Computed values

formula & system & theory & remark & ¹¹⁵In NQCC (C_Q) [MHz] & quadrupolar asymmetry parameter η$_{Q}$ \\
\hline
InGaZnO$_{4}$ in the amorphous phase & In atom (neighbours O at 2.14, 2.16, 2.19, 2.20 and 2.20 Å; H at 1.92 Å; nearest metal In at 3.12 Å; 1.92 Å from the defect) at an O vacancy holding one H (charge -1; as H on metal; the missing O was bonded to 3 In and 1 Ga; nearest metals In at 2.1 Å, In at 2.3 Å, Ga at 2.4 Å, In at 2.6 Å and Ga at 3.7 Å) & r²SCAN & such values missed their lab check, which had only other elements; a learned potential made the glass; metals trap two of the electrons, and in HSE06 such forms are almost never as stable as charge +1 & 93 & 0.67 \\